{"formula": "SnGeSi4N8", "sg": "I-4", "case": "neutral Si-on-N antisite defect (Si_N) (next to 2 Si), cell size N_atoms = 28", "xc": "r2SCAN", "M_tot per cell [μB]": 1, "maximum local spin moment [μB]": 0.194}
{"formula": "MoY6O12", "sg": "R-3", "case": "Hf substitutional on Y (Hf_Y), substitution level 1/12", "xc": "mTASK", "M_tot per cell [μB]": 1}
{"formula": "Al2FeBiO6", "sg": "R3", "case": "neutral O vacancy (V_O) (3-fold site), cell size N_atoms = 40", "xc": "PBEsol", "remark": "not the ground state; doubtful: a label or description may not fit the structure that was computed", "M_tot per cell [μB]": 18, "maximum local spin moment [μB]": 3.738}
{"formula": "Sn7Ge9", "sg": "P3m1", "case": "neutral Ge vacancy (V_Ge) (site 9 of 9), cell size N_atoms = 48", "xc": "PBEsol", "remark": "doubtful", "M_tot per cell [μB]": 0.168, "maximum local spin moment [μB]": 0.016}
{"formula": "AgCs2F5", "sg": "P4/mmm", "case": "Ba substitutional on Cs (Ba_Cs), dopant: Ba, 12.5%", "xc": "TM", "remark": "doubtful: the cells may be in different spin or electronic states, so their differences needn't come from the stated change", "M_tot per cell [μB]": 5, "maximum local spin moment [μB]": 0.595}
{"formula": "nickel germanate (Ni2GeO4)", "sg": "Fd-3m", "case": "Cl substitutional on O (Cl_O), substitution level 1/32", "xc": "r2SCAN+rVV10", "M_tot per cell [μB]": 31, "maximum local spin moment [μB]": 1.678}
{"formula": "galena (PbS)", "sg": "Fm-3m", "case": "Sb substituting for S, 6.25% Sb", "xc": "HSE06", "remark": "doubtful", "M_tot per cell [μB]": 0.248, "maximum local spin moment [μB]": 0.092}
{"formula": "M-type gadolinium tantalate", "case": "Eu substitutional on Gd (Eu_Gd), substitution level 1/4", "xc": "PBEsol+U+SOC", "remark": "doubtful", "M_tot per cell [μB]": 26.82, "maximum local spin moment [μB]": 6.807, "maximum magnitude of the site-projected orbital moment [μB]": 1.507}
{"formula": "AlSr2O3H", "sg": "I4mm", "case": "neutral H vacancy (V_H), cell size N_atoms = 35", "xc": "r2SCAN+D3(BJ)-ATM", "M_tot per cell [μB]": 1, "maximum local spin moment [μB]": 0.040}
{"formula": "NpSbSe", "sg": "P4/nmm", "case": "As substituting for Se, 1 in 8", "xc": "HISS", "M_tot per cell [μB]": 31.01, "maximum local spin moment [μB]": 3.713}
{"formula": "Al5GaP6", "sg": "R3", "case": "neutral Al vacancy (V_Al) (site 2 of 3), cell size N_atoms = 48", "xc": "PBEsol", "remark": "doubtful: the moment doesn't fit the electron count, so bands are partly filled on this k-mesh", "M_tot per cell [μB]": 2.25, "maximum local spin moment [μB]": 0.254}
{"formula": "InAl3PAs3", "sg": "P3m1", "case": "neutral Al vacancy (site 1 of 3), 32-atom cell", "xc": "r2SCAN+D3(BJ)-ATM", "remark": "doubtful: the moment doesn't fit the electron count, so bands are partly filled on this k-mesh", "M_tot per cell [μB]": 1.556, "maximum local spin moment [μB]": 0.263}
{"formula": "cubic double perovskite BiLuBa2O6", "case": "neutral Ba vacancy (V_Ba), cell size N_atoms = 30", "xc": "r2SCAN+D3(BJ)", "M_tot per cell [μB]": 2, "maximum local spin moment [μB]": 0.146}
{"formula": "ZrSi3O8", "sg": "Cmmm", "case": "neutral Si vacancy (site 2 of 2), 24-atom cell", "xc": "r2SCAN", "M_tot per cell [μB]": 4, "maximum local spin moment [μB]": 0.655}
{"formula": "M'-type yttrium tantalate", "case": "Sr substitutional on Y (Sr_Y), substitution level 1/4", "xc": "r2SCAN+D3(BJ)-ATM", "M_tot per cell [μB]": 0.951, "maximum local spin moment [μB]": 0.089}
{"formula": "CuZrBr6", "sg": "C2", "case": "neutral Zr vacancy, 32-atom cell", "xc": "r2SCAN+D3(BJ)-ATM", "M_tot per cell [μB]": 1.999, "maximum local spin moment [μB]": 0.479}
{"formula": "K2CdSn", "sg": "Cmcm", "case": "Al substituting for Cd, 1 in 8", "xc": "PBEsol", "remark": "doubtful", "M_tot per cell [μB]": 0.248, "maximum local spin moment [μB]": 0.013}
{"formula": "Ba2TiO4", "sg": "P21/c", "case": "Cs substituting for Ba (6-fold site), 1 in 8", "xc": "PBEsol+U", "M_tot per cell [μB]": 1, "maximum local spin moment [μB]": 0.463}
{"formula": "Ca4Sb2S", "sg": "I-42d", "case": "neutral Ca vacancy (V_Ca), cell size N_atoms = 28", "xc": "PBEsol", "remark": "doubtful", "M_tot per cell [μB]": 0.355, "maximum local spin moment [μB]": 0.084}
{"formula": "Mo2S3Te", "sg": "C2/m", "case": "neutral Mo-on-Te antisite defect (Mo_Te), cell size N_atoms = 24", "xc": "r2SCAN+rVV10", "M_tot per cell [μB]": 2, "maximum local spin moment [μB]": 2.008}
{"formula": "H3OBr", "case": "neutral H vacancy (V_H) in a sheet, cell size N_atoms = 35", "xc": "PBEsol+SOC", "M_tot per cell [μB]": 0.996, "maximum local spin moment [μB]": 0.430, "maximum magnitude of the site-projected orbital moment [μB]": 0.030}
{"formula": "MgCdI4", "sg": "R-3m", "case": "Cu substituting for Cd, 1 in 4", "xc": "r2SCAN+D3(BJ)", "M_tot per cell [μB]": 1, "maximum local spin moment [μB]": 0.373}
{"formula": "Co4HfY", "sg": "F-43m", "case": "Ca substitutional on Y (Ca_Y), substitution level 1/4", "xc": "r2SCAN", "remark": "doubtful: two programs disagree under PBEsol", "M_tot per cell [μB]": 15.25}
{"formula": "MnFrF3", "sg": "Pm-3m", "case": "neutral Fr vacancy (V_Fr), cell size N_atoms = 30", "xc": "PBEsol", "remark": "doubtful", "M_tot per cell [μB]": 0.029, "maximum local spin moment [μB]": 4.371}